Calculated properties

- amorphous SiO$_{2}$ surface with a coverage of 4.1 OH/nm², etch step (*O)3SiF + HCl(g) + H2O(g) → (*O)2SiClF + *OH + H2O(g) (HCl breaking the Si-O back bond, with H2O as the proton's relay), at the Si atom initially bonded to one F (1.58 Å) and three O (1.60, 1.61, 1.63 Å), 1.63 Å bond cleaved, 1.45 nm² surface cell: HSE06-D3(BJ)//r2SCAN+rVV10 (remark: one patch of a glass that a learned potential made; one site of one small amorphous model; the reference surface relaxed to a lower form; the surface is metastable, as it has a lower form) calculated band gap of the thin slab before the reaction step, including surface states 7.35 eV, slab valence band maximum (VBM) including surface states, relative to vacuum, before reaction -9.27 eV, E$_{LUMO}$ (slab, before reaction, vs. vacuum) -1.92 eV, calculated band gap E$_{g}$ of the thin slab after reaction (surface states included, any gas-phase product removed) 7.36 eV, E$_{HOMO}$ of the reacted slab (E$_{vac}$ = 0, any gas product removed) -9.41 eV, bottom of the slab's unoccupied states relative to vacuum at the end of the step, with any evolved gas removed -2.05 eV